Calculated properties

At the r²SCAN level, Cr3ReB8 (chromium rhenium boride) [#6] shows an atomic volume of 8 Å3/atom. According to r2SCAN+rVV10, BaSb2 (barium antimonide) [#11] has an atomic volume of 35 Å3/atom.